Computed values

1. AgInI4 (P2/m): HSE06 calculated smallest direct gap 1.728 eV
2. monoclinic Ni2Fe5 (C2/m), (100) facet, 8.2 Å thick: PBEsol work function 4.8 eV